First-principles data

conversion of one PtF6(g) with 3 HCOOH(g) to Pt(s), releasing 3 CO2(g) and 6 HF(g) by optB88-vdW//rev-vdW-DF2 (remark: this method missed its lab check, putting depositions too far uphill) -> electronic energy change of the reaction, ΔE -8.36 eV, ΔG_rxn (200 °C, each gas at 1 bar) -11.63 eV, ΔG_rxn (300 °C, each gas at 1 bar) -12.27 eV, ΔG_rxn (400 °C, each gas at 1 bar) -12.92 eV
Al0.25Ga0.75N with Si3N4 films on its polar faces, N atom (bonded to 2 Si at 1.73 to 1.74 Å and 1 Ga at 1.88 Å; 2.9 Å from the defect's centre; 1.1 Å into the amorphous Si3N4 from the interface at the metal face (0001) of Al0.25Ga0.75N) at an N dangling bond (backed by two Si and one Ga) (charge -1; 1.3 Å into the amorphous Si3N4 from the interface at the metal face (0001) of Al0.25Ga0.75N) in a stack by DFT-HSE06 (remark: one small model of the interface) -> q_IAO(N) in the ground state -1.07 e
a-In–Ga–Zn–O with cation ratio In:Ga:Zn = 2:3:1, H atom (neighbours In at 1.97 Å (which has 3 O), In at 2.07 Å (5 O); nearest O at 2.40 and 2.69 Å) at an O vacancy with one H 2.3 Å away (charge 0; as H on metal; the missing O was bonded to 2 In and 1 Ga; the metals nearest to the vacant site are Ga at 1.7 Å, In at 1.8 Å, In at 2.5 Å, Ga at 2.9 Å and Zn at 3.1 Å) by DFT-r2SCAN (remark: a learned potential made the glass; this form is never the stable one in HSE06) -> s-like net spin within the atom's PAW radius 0.094 electrons
theta-Al2O3 [C2/m], Hf on Al's site next to Mg on Al's site, charge -1, spin 1/2, on the Al site with 6 O at a mean 1.93 Å and the Al site with 6 O at a mean 1.93 Å, about C1 symmetry, nucleus: Al with 4 O at 1.75 to 1.79 Å, 3.0 Å from the atom with the most spin by DD-PBE0 on HSE06 geometries (remark: the isotropic part lacks core polarization) -> a_iso(²⁷Al) 12.9 MHz, ²⁷Al anisotropic hyperfine constant b (A∥ = a + 2b) 6.00 MHz
hafnon (hafnium orthosilicate), B on the Si site neighboring F on the O site (B_{Si}–F_{O}), charge +1, spin 1/2, about Cs symmetry, nucleus: Si with 4 O at 1.62 to 1.63 Å, 3.2 Å from the atom with the most spin by DFT-HSE06 (remark: the isotropic part lacks core polarization) -> ²⁹Si A-tensor principal component of least magnitude 0.69 MHz, intermediate-magnitude principal value of the ²⁹Si hyperfine tensor 1.66 MHz, ²⁹Si HF tensor principal value Aii (largest in magnitude) 1.78 MHz
Al/Cu(100) (single adatom, 1.5% biaxial tensile strain) by RPBE (remark: not checked against measurements) -> Ed (hopping, easiest direction) 0.493 eV, adatom–substrate atom exchange barrier 0.450 eV
bare Ru(0001), band of the antisymmetric C-H stretch of CH3 bonded to Si (2 modes per cell) at the reacting site before the step SiMe3* → SiMe2* + Me* (earlier: SiMe3(NMe2) dissociates at its bond to NMe2), 1.0 nm² cell by r²SCAN+rVV10 (remark: not checked against measurements) -> infrared intensity per cell for polarization perpendicular to the surface 3.7 km/mol
OH-terminated α-cristobalite SiO2(101) with 4.9 single Si-OH groups per nm², band of the O-H stretch of hydrogen-bonded OH bonded to Si (the higher in wavenumber of 2 such; one mode per cell) at the reacting site before the step In-O-H* + HfCl4 → In-O-HfCl3* + HCl (earlier: InMe3 binds at O-H and loses Me as CH4, then H2O replaces the grafted group's Me with OH, releasing CH4 (twice)), 1.6 nm² per periodic cell by r²SCAN+rVV10 (remark: such values missed their lab check in r2SCAN+rVV10; rough for a hydrogen-bonded group) -> Morse-corrected vibrational frequency 3148 1/cm